{"formula": "W diffusion in bulk Ir", "xc": "r²SCAN", "remark": "this method missed its lab check", "excess energy of W on a substitutional site over the most favorable W configuration there [eV]": 0.00, "energy difference between the substitutional W–vacancy pair on Ir sites and the most stable state of W there [eV]": 1.58}